Computed values

PBE predicts that orthorhombic AuSn2 [Pbca] (under biaxial strain of +1.5% in the (001) plane, other dimensions fixed) has a DOS near EF (about ±0.4 eV) of 0.410 states/eV per atom, a strain energy of 5.038 meV/atom and an average in-plane stress (tensile positive) of 2.083 GPa.